{"formula": "Ba2AsBr", "sg": "No. 166", "xc": "HSE06 hybrid DFT", "remark": "doubtful: two programs disagree under PBEsol", "lattice parameter c [Å]": 23.70}
{"formula": "NiGe", "sg": "No. 12", "xc": "r2SCAN meta-GGA", "density of states N(E) averaged over approximately E_F ± 0.2 eV [states/eV per atom]": 0.364}